Calculations on W (+2% biaxial strain in the (001) plane) with PET-OMat-S (machine-learned potential) yield a strain energy Es of 20.50 meV/atom and a mean in-plane stress (negative in compression) of 9.856 GPa.
Calculations on half-Heusler TaFeSb (+0.5% biaxial strain in the (001) plane) with HSE06 (remark: doubtful: the differences between the cells may be largely numerical noise or rounding) yield a calculated lowest direct band-gap energy E_dir of 2.450 eV.
Calculations on Ba2FeTaO6 in P4/mmm with GGA-PBE (remark: not the ground state) yield a net magnetic moment μ of 0.43 μ_B/atom.
Calculations on Co7Ni in Pmm2 with r²SCAN yield an electronic DOS in a window of about ±0.2 eV centered on the Fermi energy of 0.783 states/eV per atom, a degree of spin polarisation around EF of -69.49 % and a largest atomic spin magnetic moment of 1.838 μB.